Calculated properties

RPBE on rescaled r2SCAN geometries gives the Ti–Ti solute pair (both atoms on Al lattice sites) in cubic Al (space group Fm3̄m, #225) (cell with 108 lattice sites, actual separation 2.86 Å, nominal site separation 2.82 Å, 4 mutual host neighbours) (remark: the same calculation in r2SCAN missed its lab check on indium's pairs in Cu and Ag; takes r2SCAN's k-mesh correction, which is too large for this functional) an E_bind (> 0 attractive, < 0 repulsive) of -0.171 eV.
LC-ωPBE + transition-state theory with a kT/h prefactor gives Si_2O≡Si dangling bond near the interface in Si(001)/SiO₂/HfO₂ (0.5 Å into the Si from interface 4, the lower (001) face of Si against SiO2, total charge 0, reaction: Si• + H2 → Si-H + H) (remark: one path at one site in one model; the released atom ends up bonded, not free; the same calculation in HSE06 missed its lab check) a log10 of the ZPE-corrected forward rate constant in s⁻¹ at 125 °C of 2.2 and a log10 of the ZPE-corrected forward rate constant in s⁻¹ at 400 °C of 6.8.
PBEsol on r2SCAN+rVV10 geometries gives a substrate-free Hf₀.₅Zr₀.₅O₂ film 6 cation layers thick, cut parallel to the (001) plane of the tetragonal P42/nmc crystal (Miller indices referred to a 3.6 × 3.6 × 5.2 Å cell, alternating Hf and Zr planes, 1 NH₃ adsorbed per 26 Å² cell on each surface) (remark: not checked against measurements; the film left that phase as it relaxed, and what it became depends on the search) a surface excess energy per unit area relative to the parent crystal and gaseous NH₃ at 0 K, averaged over both sides of 0.440 J/m^2, an E_rel w.r.t. monoclinic P21/c bulk and NH₃(g) at 0 K of 224.0 meV per cation and a [E(slab + n NH₃) − E(bare slab) − n E(NH₃)]/n of -1.527 eV.
transition-state theory on rev-vdW-DF2//r2SCAN+rVV10 (no better than guessing on published processes) gives the initial uptake of (cyclopentadienyl)trimethoxohafnium after the inhibitor bis(dimethylamino)dimethylsilane (100 Pa; a full layer wherever it stays) on clean Cu(111) surface versus an a-HfO₂ surface with 6.7 OH groups per nm² (precursor gas at 10 Pa) (remark: this method missed its lab check on sticking probabilities; first steps on ideal surfaces, not a film's selectivity; one patch of a glass that a learned potential made; the limits are for a further step that takes 1 s or no time; this approach missed its lab check on selectivity; uptake on HfO2 is rough) a lower limit of log_10[R_uptake(Cu(111))/R_uptake(HfO₂)] at 150 °C of 6.4, a lower limit of log_10[R_uptake(Cu(111))/R_uptake(HfO₂)] at 250 °C of 3.7, a lower limit of log_10[R_uptake(Cu(111))/R_uptake(HfO₂)] at 350 °C of 2.0, an upper limit of log10 of the uptake rate on Cu(111) over that on HfO₂ at 150 °C of 7.6, an upper limit of log10 of the uptake rate on Cu(111) over that on HfO₂ at 250 °C of 6.8 and an upper limit of log10 of the uptake rate on Cu(111) over that on HfO₂ at 350 °C of 6.2.
HSE gives interstitial H near the interface of amorphous Al2O3 on amorphous InGaZn4O7 (0.8 Å into the amorphous Al2O3 from interface 1, bonded to 1 O at charge +1, bonded to 1 Ga at charge -1) (remark: one site in one model; one charge is only metastable; includes a wider rearrangement of the stack; this method missed its lab check; includes rebonding) a mass-weighted displacement ΔQ between charge states +1 and -1 of 40.3 amu^½ Å.
r²SCAN gives wurtzite GaN with Gd on 8.33% of the cation sites ((0001) film at -3% biaxial strain, one quasi-random Ga44Gd4N48 cell) (remark: not checked against measurements) a kt² of 0.5 %.
r²SCAN predicts that vacancy-compensated antipolar Pbca-ZrO₂ (6.25 cation% Y, 3.12 cation% Si, 1.56% of O sites vacant) (σ = 0, single SQS configuration, Zr₂₉Y₂SiO₆₃) (remark: not checked against measurements) has a ΔE vs. Pca2_1 of 1.8 meV per formula unit.
r2SCAN+rVV10 predicts that wurtzite Al₀.₈₃Sc₀.₁₇N with 12.5% La on the cation sublattice (σ = 0, single SQS configuration, Al₃₄Sc₈La₆N₄₈) (remark: this method missed its lab check) has a kt² of 12.3 %.